First-principles data

At the HSE level, the neutral indium vacancy in MgTiPdIn (space group P4mm) (32-atom cell, from the pure elements) (remark: doubtful: it includes the strain energy of another functional's geometry) shows a ΔE<sub>f</sub> of 1.69 eV.
At the r2SCAN+SOC level, a neutral Na interstitial in NaTi5Se8 (space group C2/m) (28-atom cell, from the pure elements) (remark: doubtful: it includes the strain energy of another functional's geometry) shows a ΔE<sub>f</sub> of -0.53 eV.
At the MACE-MPA-0 (machine-learned potential) level, a neutral zinc-on-cadmium antisite defect in ordered Zn<sub>0.25</sub>Cd<sub>0.75</sub>Se (space group P-43m) (32-atom cell, from the pure elements) shows a ΔE<sub>f</sub> of -0.10 eV.
At the r2SCAN+D3(BJ) level, the neutral hafnium vacancy (site 1 of 2) in ordered Hf<sub>0.8</sub>Ti<sub>0.2</sub>S<sub>2</sub> (space group P-3m1) (45-atom cell, from the pure elements) shows a ΔE<sub>f</sub> of 8.01 eV.
At the GGA-PBEsol level, a neutral Mn vacancy in TaMnFeSn (space group F-43m) (32-atom cell, from the pure elements) (remark: doubtful: the cells may differ in a second way, such as a distortion that only some of them made, so their differences needn't come from the stated change) shows a ΔE<sub>f</sub> of 0.29 eV.
At the GGA-PBEsol level, a neutral rhodium-on-indium antisite defect in Ir<sub>3</sub>RhIn<sub>4</sub> (space group I4/mmm) (32-atom cell, from the pure elements) shows a ΔE<sub>f</sub> of 1.24 eV.
At the r2SCAN+D3(BJ)-ATM level, the neutral zinc vacancy in a sheet of zinc dibromide (36-atom cell, Zn-rich) (remark: doubtful: it includes the strain energy of another functional's geometry) shows a ΔE<sub>f</sub> of 4.62 eV.
According to r2SCAN-L, the neutral rhodium vacancy in ScRhAu<sub>2</sub> (space group P4/mmm) (32-atom cell, from the pure elements) (remark: doubtful: it includes the strain energy of another functional's geometry) has a ΔE<sub>f</sub> of 1.68 eV.
At the PET-MAD-S 1.6 (machine-learned potential) level, the neutral boron vacancy (site 1 of 2) in ScV<sub>3</sub>B<sub>8</sub> (space group P6/mmm) (48-atom cell, from the pure elements) shows a ΔE<sub>f</sub> of 2.42 eV.
According to optB88-vdW, a neutral aluminum-on-nickel antisite defect in NiCu<sub>2</sub>Al<sub>4</sub> (space group I4/mmm) (28-atom cell, from the pure elements) (remark: doubtful: it includes the strain energy of another functional's geometry) has a ΔE<sub>f</sub> of 2.56 eV.
At the MS2 level, a neutral Os vacancy in HfOsP (space group P31m) (27-atom cell, from the pure elements) (remark: doubtful: it includes the strain energy of another functional's geometry) shows a ΔE<sub>f</sub> of 0.81 eV.
At the GGA-PBEsol level, a neutral iridium-on-indium antisite defect in IrIn<sub>2</sub> (space group Fm-3m) (24-atom cell, Ir-rich) (remark: doubtful) shows a ΔE<sub>f</sub> of 1.57 eV.